amorphous In-Zn oxide (In:Zn = 1:3), metal with a share of the trapped electrons at an O vacancy holding one H (charge -1; with two electrons trapped on metals) by LAK on r2SCAN geometries (remark: such values missed their lab check; a learned potential made the glass; most sites may ionize in a larger cell; some sites include a lasting rearrangement of the glass; most sites are probably less stable than at charge +1) → size of the quadrupole coupling C_Q of ⁶⁷Zn (mean over 10 sites where that is Zn) 28.7 MHz, size of the quadrupole coupling C_Q of ⁶⁷Zn (lowest of 10 sites where that is Zn) 15.2 MHz, size of the quadrupole coupling C_Q of ⁶⁷Zn (highest of 10 sites where that is Zn) 45.0 MHz, scatter (1σ) of the size of the quadrupole coupling C_Q of ⁶⁷Zn (over 10 sites where that is Zn) 11.5 MHz, size of the quadrupole coupling C_Q of ⁶⁷Zn (mean over the 4 sites where it's bonded to 2 O) 41.1 MHz, size of the quadrupole coupling C_Q of ⁶⁷Zn (mean over the 6 sites where it's bonded to 3 O) 20.4 MHz
surface reaction MoCl4(ads) + SiH3(ads) → MoCl3(ads) + SiH3Cl(ads) on Mo(110) by r2SCAN+rVV10//rev-vdW-DF2 (remark: this method puts whole depositions too far uphill) → reaction energy (each species adsorbed separately) 1.28 eV
diamond-cubic Ge (space group Fd-3m), Si_Ge–F_i complex, at the measured lattice, charge -1, atom: F with 1 Si at 1.79 Å, part of the defect by HSE06 ΔSCF on r2SCAN geometries (remark: such values missed their lab check, which had only other elements; one k-point can split like atoms by about 0.3 eV) → core-level F 1s binding-energy shift (relative to interstitial F at charge -1) 1.82 eV
single Cu adatom on monolayer MoS2 under 1.5% of biaxial tension by GGA-PBEsol (remark: the same calculation in r2SCAN+rVV10 missed its lab check on barriers) → hopping diffusion barrier in the easiest direction 0.346 eV
the reaction RhCl(PF3)2* → RhCl(PF3)* + PF3* on Rh(111) precovered with 6.4 Cl per nm², 1.57 nm² cell by rev-vdW-DF2 (remark: the saddle has no imaginary mode on a rigid slab; the saddle is mainly another motion than the bond's breaking) → Rh-P distance in the transition state (breaking bond) 3.70 Å, net Bader charge on the adsorbate in the transition state -0.06 e, zero-point correction to the forward barrier -0.04 eV
Al(C2H5)Cl adsorbate on the Al/Sc-terminated Al3Sc(111) facet by optB88-vdW//rev-vdW-DF2 (remark: the same calculation in rev-vdW-DF2 missed its lab check) → formation energy (against Al(s), CH4(g), HCl(g) and H2(g)) -1.21 eV
SiHCl3 on clean Ni(111), intact molecule, surface coverage 1.20 nm^-2 by vdW-DF2 (remark: the same calculation in r2SCAN+rVV10 missed its lab check; at best metastable, as a reacted form is lower in r2SCAN+rVV10) → adsorption energy (negative if bound) -0.38 eV
reaction Ru(MeCp)* → Ru* + (MeCp)* on Ru(0001) by RPBE//rev-vdW-DF2 (remark: DFT didn't follow the whole path) → activation barrier from the adsorbed reactant 1.57 eV